Calculated properties

tetragonal Ag2Au4In in I4/mmm, No. 139 was studied in DFT (r2SCAN), where its bare Drude plasma energy equals 7.55 eV, its smallest principal value of unscreened ħω_p equals 7.34 eV, its localized surface plasmon resonance quality factor −ε1/ε2 at 633 nm equals 2.4, its total solar absorptance of an opaque surface equals 18 %, its VLT (10 nm film) equals 41 % and its hyperbolic window width equals 0.00 eV.
LiCr3Cl8 in R-3m was studied in r²SCAN+U+rVV10, where its magnetic moment at the Cr site equals 3.27 μ_B.
Within DFT (r2SCAN), orthorhombic Hf3Nb2B6 in Cmmm, No. 65 is found to have a Re(ε) at 633 nm of 6.6 and an imaginary part of the dielectric function at 633 nm of 15.
Within DFT (r2SCAN), monoclinic SrTi(PO4)2 in C2/m, No. 12 is found to have a formation enthalpy of -3.0 eV per atom.